Calculated properties

r2SCAN+rVV10 gives a 6-atom In nanocluster on the hydroxylated α-Al2O3(0001) surface carrying 15.3 bridging OH per nm² (lowest heaped or upright form) a shortest In-In internuclear distance in the cluster of 2.79 angstrom, a nearest-neighbor distance to a surface O atom of 2.44 angstrom, a Bader net charge on the supported cluster (positive = electron-deficient) of 0.15 e, a cluster-projected net spin moment, Hirshfeld scheme of 0.0 Bohr magnetons and a cluster/support interaction energy with the isolated cluster kept at its adsorbed geometry (positive for attraction) of 1.58 eV. DFT (LDA) gives Mg/Ti co-substituted wurtzite GaN with cation-site fractions of 8.33% Mg and 8.33% Ti (stress-free, one quasi-random Ga40Mg4Ti4N48 cell, lowest unconstrained path found for polarization reversal in 48 formula units) (remark: not checked against measurements) a switching barrier E_b of 101.9 meV per formula unit. DFT (r2SCAN) gives a freestanding 0.64-nm-thick (0001)-oriented thin film of Ru (space group No. 194) (3 atomic layers, with 7.9 O atoms/nm² adsorbed in an ordered layer on the top face, 300 K, current along [1-100]) (remark: not checked against measurements) a conductance per unit width in the ballistic limit (Fermi energy shifted by -0.2 eV) of 11.1 G₀/nm, a conductance per unit width in the ballistic limit (Fermi energy shifted by -0.1 eV) of 11.1 G₀/nm, a conductance per unit width in the ballistic limit (Fermi energy shifted by +0.1 eV) of 11.4 G₀/nm and a conductance per unit width in the ballistic limit (Fermi energy shifted by +0.2 eV) of 10.3 G₀/nm. BEEF-vdW on rescaled rev-vdW-DF2 geometries predicts that Si/Ti-terminated Ti5Si3(0001) with one Si atom 2.6 Å below the surface replaced by As (remark: the same calculation in rev-vdW-DF2 missed its lab check on pure metals) has a substitution energy E_sub with AsH3 gas minus 3/2 H2 as the As reservoir and solid Si as the Si reservoir of -0.99 eV and an E_segr from a like site at 5.1 Å depth to this site (negative if exothermic) of 0.02 eV. r2SCAN+rVV10 predicts that the band of the O-H stretch of hydrogen-bonded OH bonded to Si (the highest in wavenumber of 3 such; one mode per cell) at the reacting site after the step O-H* + SiMe2(NMe2)2 → O-SiMe(NMe2)2* + CH4 on amorphous SiO2 with 4.1 OH per nm² (1.5 nm² cell) (remark: one small patch, and a learned potential made the glass; the product may have lower forms) has a ⟨d⟩ of the stretching bonds of 0.980 angstrom, a Cartesian IFC between the bonded atoms in the bond direction of 40.6 eV/Å² and a hydrogen-bonding distance r(H···O) of 1.80 angstrom. rev-vdW-DF2 gives CF2 adsorbed on W(110) (remark: this method missed its lab check; some starts fell apart, so it may be short-lived) a ΔE_form with HF, CH4 and H2 gases as the energy reference of 2.12 eV. a collision-limit estimate on CCSD(T)//PBE0-D3(BJ) with Lindemann falloff gives the gas-phase reaction CH3N(CH3)CH2CH2NCH2 → CH3N(CH2)CH3 + CH2NCH2 (remark: not checked against measurements) a log10(k_max / s⁻¹) at 300 °C in 100 Pa N2, with k_max an upper bound on the rate constant of -6.3. DFT (LDA) predicts that Ca-substituted polar orthorhombic ZrO2 with Ca on 3.12% of cation sites and 1.56% of the O sites vacant to compensate it ((001) film at -3% biaxial strain, one quasi-random Zr31CaO63 cell, uniform polarization reversal with oxygen crossing the cation planes, through Pbcm) (remark: the same calculation in r2SCAN+rVV10 missed its lab check; real films switch at far lower fields) has an intrinsic switching field from the maximum slope of the energy path, forward of 17.2 MV/cm and an E_c,int from the path's maximum slope, backward direction of 18.4 MV/cm. TASK predicts that near-interface O interstitial in the o-HfO2(100)/a-SiO2 stack (1.3 Å into the amorphous SiO2 from interface 1, bonded to 1 O + 1 Si at charge 0, bonded to 1 Hf + 1 Si at charge -2) (remark: one site in one model; the same calculation in HSE06 missed its lab check) has an effective correlation energy U_eff at charge state -1 of -1.13 eV. ωB97X-D3(BJ) gives gaseous SbOF (name: fluorooxoantimony) a Hirshfeld charge q(Sb) of 0.69 e, a Hirshfeld charge q(O) of -0.42 e and a Hirshfeld charge q(F) of -0.27 e. vdW-DF2 gives dicobalt hexacarbonyl tert-butylacetylene adsorbed on Ir(111), with a quarter layer of O in fcc hollows (2×2) (coverage 0.98 per nm², intact) (remark: at best metastable, as a reacted form is lower in r2SCAN+rVV10) a shortest C-Ir bond length between adsorbate and surface of 2.13 angstrom. r2SCAN+rVV10//rev-vdW-DF2 gives the reaction 6 TiAl(s) + Ti(CH3)Cl3(g) → 3 TiAl2(s) + 3/2 TiCl2(s) + 3/2 TiH2(s) + TiC(s) (remark: this method missed its lab check, putting depositions too far uphill) a reaction energy (electronic) of -4.72 eV, a Gibbs free energy change at 200 °C for gaseous reactants and products each at 1 bar of -3.37 eV, a Gibbs free energy change at 300 °C for gaseous reactants and products each at 1 bar of -3.06 eV and a Gibbs free energy change at 400 °C for gaseous reactants and products each at 1 bar of -2.76 eV. PBEsol + Landauer transport predicts that the Σ43 (556)[1-10] symmetric tilt grain boundary in bcc Mo (remark: the same calculation in r2SCAN missed its lab check) has a specific resistance of 0.672 fΩ m², a mean electron reflectance of 45.7 % and a conductance per area from the Landauer formula of 0.6805 ×10¹⁵ S/m². r2SCAN+rVV10 gives a gain peak (mostly the Si-H stretch of SiH bonded to Si) in the infrared difference spectrum (after less before, reacting groups only, field normal to the surface, 20 cm-1 line width) of the step SiH2Cl* → SiH* + HCl(g) (at two bonded surface atoms (Si-SiH2Cl and Si-H)) on otherwise H-terminated Si(110) (1.3 nm² cell) (remark: the product may have lower forms) an ω_harm of 2021 cm^-1. HSE06 ΔSCF on r2SCAN+rVV10 geometries predicts that a surface Hf atom (bonded to 6 O, and to O of the adsorbate; 1.3 Å below the adsorbate-free surface's top heavy atom) beside the adsorbed product of the step MoO2Cl2 → MoO2Cl* + Cl* on bare (-111) surface of monoclinic HfO2 (coverage 0.76 per nm²) (remark: its lab check passed, but had no case like this; the product may have lower forms; less sure for a transition metal in a compound) has a ΔE_B(Hf 4f7/2) relative to the substrate line of 0.25 eV. rev-vdW-DF2//r2SCAN+rVV10 predicts that the reaction O-H* + HfI4 → O-HfI3* + HI on amorphous WO3 with 4.1 OH per nm² (a model of tungsten's native oxide) (1.46 nm² cell) (remark: not checked against measurements; one patch of a glass that a learned potential made) has an adsorbed-product state energy with respect to the isolated reactants of -1.02 eV, an energy of the separated products relative to the separated reactants of -0.69 eV and a product desorption energy of 0.33 eV.